First-principles data

Rh₂HfSn (I4/mmm), (101)-oriented surface by r2SCAN -> surface energy 1.61 J/m²
Ba₃GeO₅ (I4/mcm) by r2SCAN -> net moment 0.00 μB per atom
Y₄Ga₃Te (Cmcm) by r2SCAN -> energy of formation -0.98 eV per atom
BaZn₃O₄ (P2₁/m) by r2SCAN+rVV10 -> bulk modulus 88 GPa
Tl₄Ru₆O₁₉ (R3) by r2SCAN -> shear modulus 31 GPa, Young's modulus 80 GPa
Sc2ON (I41/amd) by r2SCAN -> shear modulus 149 GPa, Young's modulus 359 GPa
IrBe₃ (P6₃/mmc) by r2SCAN -> net moment 0.00 μB per atom
Sr2LaAl2O7 (I4/mmm), neutral O vacancy by r2SCAN -> change of the net moment by a vacancy -2.16 μB